Computed values

GAM predicts that GaBiO [R3̄m] has a computed band gap of 0.00 eV.